Calculated properties

| formula | system | functional | distance from the O solute to the nearest Ru atom [Å] | Bader charge of the O solute [e] | Voronoi cell volume of the O solute [Å3] |
|---|---|---|---|---|---|
| O at the (21-31) twin boundary in hcp Ru | most stable site, one solute atom per 0.93 nm² | DFT-r2SCAN | 1.97 | -0.98 | 10.9 |